DFT-HSE06 gives a neutral scandium-on-palladium antisite defect (Sc_Pd) in Pd2 Sc1 Ti1 in P4/mmm (supercell size: 32 atoms, reference: pure elements) (remark: doubtful: it includes the strain energy of another functional's geometry) an E_f of 2.70 eV.
DFT-HSE06 predicts that Cd2 Hg2 S3 Se2 Zn1 in Cm has an enthalpy of mixing ΔH_mix from the Cm end members Cd2Hg2ZnS5 and Cd2Hg2ZnSe5 of -0.819 meV/atom.